Calculated properties

Within DFT-PBE, zinc substituting for copper in AgCuAl6 [Pmmm] (1 of 4 replaced) is found to have a substitution energy of 0.29 eV.
Within vdW-DF, a (11-20) film of ZnSiCS (with a thickness of about 8 Å, orientation given in the ordered crystal's own axes) is found to have an electron affinity of 3.83 eV.
Within MS2, the (10-10) surface plane of MgAl [R-3m] (6.2 Å thick film) is found to have a work function of 3.94 eV.
Ga4TeSe3 [P3m1] was studied in PBE+D3(BJ), where its bulk modulus equals 30 GPa.